Calculated properties

CaH4As2O8 (P-1), (010) surface, ending in half a plane of H over H and O, from the bulk band edges / r²SCAN / valence band maximum below the vacuum level: 8.02 eV
monoclinic BaGaSbO5 (C2/c, no. 15), (10-2) facet, terminated by 2 O over BaGaSbO, from the bulk band edges / r²SCAN / valence band maximum below the vacuum level: 6.12 eV